{"formula": "monoclinic Ce₃Co₂Zn₂", "sg": "C2/m, No. 12", "case": "at 9 GPa", "xc": "PET-OMat-S (machine-learned potential)", "V/N [Å³ per atom]": 18.0}
{"formula": "trigonal HgBe₇S₆Se₂", "sg": "P3m1, No. 156", "xc": "PET-OMat-S (machine-learned potential)", "remark": "without LO-TO splitting", "highest Γ-point phonon frequency [cm^-1]": 632}
{"formula": "orthorhombic Co₂Pt", "sg": "Cmcm, No. 63", "case": "uniaxial [100] strain of -1.2%", "xc": "LDA", "total magnetic moment per atom [μ_B/atom]": 1.26}
{"formula": "orthorhombic GeBi₂S₂Te₂", "sg": "Imm2, No. 44", "case": "at 6 GPa", "xc": "PBEsol", "V/N [Å³ per atom]": 25.8}
{"formula": "orthorhombic LuAl₂GaN₄", "sg": "Cmmm, No. 65", "xc": "r2SCAN", "CBM effective mass [m_0]": 0.37}
{"formula": "orthorhombic Mn₅Al₆", "sg": "Immm, No. 71", "xc": "r2SCAN", "total magnetic moment per atom [μ_B/atom]": 1.29}
{"formula": "tetragonal Mn₂FeNi₃", "sg": "P4/mmm, No. 123", "xc": "MEAM (force field)", "V/N [Å³ per atom]": 11.6}
{"formula": "rhombohedral MoRuCoAl₉", "sg": "R3, No. 146", "xc": "PET-OMat-S (machine-learned potential)", "V/N [Å³ per atom]": 14.7}
{"formula": "MoSn₃Se₈", "case": "2D sheet", "xc": "PBEsol", "remark": "not the ground state", "average nearest-neighbour interatomic distance [Å]": 2.618, "geometric thickness (center to center of the outermost atoms) [Å]": 3.340, "unit-cell edge length a [Å]": 3.652, "unit cell dimension b [Å]": 13.37, "mean distance between the molybdenum site and the 6 closest atoms [Å]": 2.552}
{"formula": "orthorhombic Ga₃AlP₂As₂", "sg": "Fmm2, No. 42", "case": "(100) plane strained biaxially by +0.5%", "xc": "PBEsol+D3", "theoretical direct band gap [eV]": 1.272}
{"formula": "tetragonal Tl₈Al", "sg": "I4/mmm, No. 139", "xc": "PET-OMat-S (machine-learned potential)", "elastic stiffness constant C44 [GPa]": 7.77, "Poisson's ratio (Hill)": 0.398}
{"formula": "monoclinic ordered Ga₀.₃₇₅Al₀.₆₂₅As", "sg": "Cm, No. 8", "case": "ordered, space group Cm, 58% unlike pairs", "xc": "GFN1-xTB (tight binding)", "relative energy vs. the Cm ordering with 50% heteroatomic pairs [meV per atom]": -2.314}